{"formula": "Si(110) covered with hydrogen except at the reacting site", "case": "band of the symmetric stretch of H bonded to two Si (one mode per cell) at the reacting site after the step Si2H5* → SiH* + SiH4(g) (at two bonded surface atoms (Si-Si2H5 and Si-H)), 1.3 nm² per periodic cell", "xc": "r2SCAN+rVV10", "remark": "not checked against measurements; this method's intensities are noisy on Si and Ge, and weak ones by twofold or more; the product may have lower forms", "integrated IR absorption intensity per cell, polarised along the surface normal [km/mol]": 1.4}